{"formula": "ScTiPd3Au4", "sg": "Cm", "xc": "mBEEF", "remark": "doubtful: it includes the strain energy of another functional's geometry", "energy of mixing from Sc2Pd3Au4 and Ti2Pd3Au4 in the C2/m structure [meV/atom]": 3.722}